DFT results

| Formula | Space group | Method | Remark | Formation energy [eV atom⁻¹] | experiment |
|---|---|---|---|---|---|
| CuRuTiW | P4mm, no. 99 | PBE | - | -0.1 | - |
| BV₃Zn₃ | Fd-3m, no. 227 | PBE | - | -0.1 | - |
| GeHf | Fm-3m, no. 225 | SevenNet-0 (machine-learned potential) | - | -0.6 | - |
| AlBiMn₂ | Pmn2₁, no. 31 | PET-OMat-S (machine-learned potential) | - | 0.2 | - |
| MgPb₂S₂Se | P3m1, no. 156 | revPBE | - | -0.7 | - |
| ReS₃TeW | P2₁/m, no. 11 | r²SCAN+rVV10 | - | -0.5 | - |
| IrNiPtRu | Pmmm, no. 47 | rSCAN | doubtful: it includes the strain energy of another functional's geometry | 0.1 | - |
| CdTe₂Zn | P4/mmm, no. 123 | PBEsol | - | -0.2 | - |
| N₂NbTa | P3m1, no. 156 | r²SCAN+SOC | doubtful: it includes the strain energy of another functional's geometry | -0.9 | - |
| CdZn3Se4 | P-43m | MACE-MPA-0 (machine-learned potential) | - | -0.7 | - |
| GeSc₂Te₄ | Cccm, no. 66 | PBE | - | -0.8 | - |
| rock-salt AlP | Fm-3m, no. 225 | r2SCAN | - | -0.4 | AlP (F-43m): formation enthalpy = -166.5 kJ/mol, or -0.8628 eV/atom (single crystal, 298 K) |